Simulation summary

| Compound | Case | Functional | Remark | Transition level above valence band of bixbyite In2O3 (+2/+1) [eV] |
|---|---|---|---|---|
| O vacancy near the interface of a-Al₂O₃ on In₂O₃(001) in the bixbyite (Ia-3) structure | 7.3 Å into the bixbyite In2O3 from interface 1, at a site bonded to 4 In | HISS | one site in one model; not converged with the cell's size; the same calculation in HSE06 missed its lab check | 3.35 |